Simulation summary

Within OFR2, intermetallic CrIr3 (Pm-3m) is found to have a mean atomic volume of 14 Å³ per atom.